Calculated properties

cubic perovskite O₃PbSn (Pm-3m) by DFT-PBE => G_H 81.28 GPa, isotropic Young's modulus in the Voigt–Reuss–Hill (VRH) scheme 206.2 GPa, single-crystal elastic constant C11 264.6 GPa, single-crystal elastic constant C12 90.49 GPa, single-crystal elastic constant C44 77.65 GPa
GaIn₃Se₃Te (P3m1) by PBE+D3(BJ) => G_H 14.26 GPa, isotropic Young's modulus in the Voigt–Reuss–Hill (VRH) scheme 36.20 GPa, single-crystal elastic constant C11 60.57 GPa, single-crystal elastic constant C12 17.73 GPa, single-crystal elastic constant C13 12.31 GPa, single-crystal elastic constant C33 37.66 GPa
SnPbSi6 (R3m), on the lattice of SnGeSi6 by MACE-MPA-0 (machine-learned potential) => G_H 24.43 GPa, isotropic Young's modulus in the Voigt–Reuss–Hill (VRH) scheme 64.72 GPa, single-crystal elastic constant C11 96.37 GPa, single-crystal elastic constant C12 48.92 GPa, single-crystal elastic constant C13 37.72 GPa, single-crystal elastic constant C33 111.7 GPa
Bi₂PbSi (R3m) by PET-MAD-S 1.6 (machine-learned potential) => G_H 5.89 GPa, isotropic Young's modulus in the Voigt–Reuss–Hill (VRH) scheme 16.62 GPa, single-crystal elastic constant C11 42.53 GPa, single-crystal elastic constant C12 33.14 GPa, single-crystal elastic constant C13 25.54 GPa, single-crystal elastic constant C33 34.12 GPa
C₂GeSi₃ (P3m1) by PET-OMat-S (machine-learned potential) => G_H 53.15 GPa, isotropic Young's modulus in the Voigt–Reuss–Hill (VRH) scheme 140.8 GPa, single-crystal elastic constant C11 210.2 GPa, single-crystal elastic constant C12 75.86 GPa, single-crystal elastic constant C13 101.1 GPa, single-crystal elastic constant C33 231.6 GPa
3R-S₂W by optB88-vdW => G_H 40.92 GPa, isotropic Young's modulus in the Voigt–Reuss–Hill (VRH) scheme 100.6 GPa, single-crystal elastic constant C11 244.9 GPa, single-crystal elastic constant C12 58.82 GPa, single-crystal elastic constant C13 14.88 GPa [lab value: S2W (P63/mmc): Young's modulus 302.4 GPa (monolayer)]
AlGaGe₂Li₂ (R3m) by DFT-PBEsol => G_H 49.36 GPa, isotropic Young's modulus in the Voigt–Reuss–Hill (VRH) scheme 115.5 GPa, single-crystal elastic constant C11 125.5 GPa, single-crystal elastic constant C12 23.89 GPa, single-crystal elastic constant C13 23.25 GPa, single-crystal elastic constant C33 132.6 GPa
Cs₃CuF₅ (P4/mbm) by MACE-MPA-0 (machine-learned potential) => G_H 5.46 GPa, isotropic Young's modulus in the Voigt–Reuss–Hill (VRH) scheme 15.05 GPa, single-crystal elastic constant C11 33.78 GPa, single-crystal elastic constant C12 15.27 GPa, single-crystal elastic constant C13 13.69 GPa, single-crystal elastic constant C33 31.70 GPa
Ge₂N₈PbSi₃ (Pm) by DFT-PBEsol => G_H 72.40 GPa, isotropic Young's modulus in the Voigt–Reuss–Hill (VRH) scheme 185.4 GPa
GaLi₃PbTe₄ (P-43m) by PET-OMAD-S (machine-learned potential) => G_H 7.33 GPa, isotropic Young's modulus in the Voigt–Reuss–Hill (VRH) scheme 20.40 GPa, single-crystal elastic constant C11 42.47 GPa, single-crystal elastic constant C12 25.44 GPa, single-crystal elastic constant C44 6.64 GPa
Au₂Cd₃Ni₃ (Pmmm) by SevenNet-l3i5 (machine-learned potential) => G_H 30.97 GPa, isotropic Young's modulus in the Voigt–Reuss–Hill (VRH) scheme 85.83 GPa
AlPPt₂Ti₂ (R3m) by PET-OMat-S (machine-learned potential) => G_H 49.11 GPa, isotropic Young's modulus in the Voigt–Reuss–Hill (VRH) scheme 131.7 GPa, single-crystal elastic constant C11 209.6 GPa, single-crystal elastic constant C12 105.4 GPa, single-crystal elastic constant C13 92.93 GPa, single-crystal elastic constant C33 236.4 GPa
LuO₈ScTa₂ (P2) by DFT-PBEsol => G_H 65.34 GPa, isotropic Young's modulus in the Voigt–Reuss–Hill (VRH) scheme 172.9 GPa, Poisson's ratio from the Hill-averaged bulk and shear moduli 0.323, polycrystalline P-wave velocity 5.502 km s⁻¹, aggregate shear-wave velocity V_S 2.813 km s⁻¹
Sn2Ge5Si5 (Pm) by MACE-MPA-0 (machine-learned potential) => G_H 33.85 GPa, isotropic Young's modulus in the Voigt–Reuss–Hill (VRH) scheme 87.81 GPa
Ga3ScO6 (R32) by MACE-MPA-0+D3(BJ) (machine-learned potential) => G_H 81.63 GPa, isotropic Young's modulus in the Voigt–Reuss–Hill (VRH) scheme 215.0 GPa, maximum zone-centre vibrational frequency of the computational cell 691.6 cm-1, relative energy vs. R3 ordering 6.430 meV/atom, Poisson's ratio from the Hill-averaged bulk and shear moduli 0.317, polycrystalline P-wave velocity 7.340 km s⁻¹
Hg₂SSe (P3m1) by PBEsol+D3 (remark: doubtful) => G_H 8.07 GPa, isotropic Young's modulus in the Voigt–Reuss–Hill (VRH) scheme 23.17 GPa, single-crystal elastic constant C11 70.46 GPa, single-crystal elastic constant C12 59.63 GPa, single-crystal elastic constant C13 50.45 GPa, single-crystal elastic constant C33 82.60 GPa